With GGA-PBEsol, we obtain for the asymmetric 43.1° grain boundary (3 -15 5)/(13 -9 3) (Σ37) in fcc Ir (remark: not checked against measurements) an excess energy of the grain boundary per unit area of 2.06 J/m^2.